According to rSCAN, a sheet of Pt3Te2 (+2% biaxial strain in its plane) (remark: doubtful) has a density of electronic states g(E) within roughly 0.2 eV on either side of the Fermi level of 0.329 states/eV per atom.